Cd$_2$Sr (space group Imma, #74) / r2SCAN / hyperbolic bandwidth 0.00 eV / average interband ε₂ between 800 and 2500 nm 34
InBeKF$_4$ (space group P2$_1$/m, #11) / r²SCAN+rVV10 / fluorine 2p occupation number per atom 5.6 / occupied F 2p band center relative to the valence band maximum -5.85 eV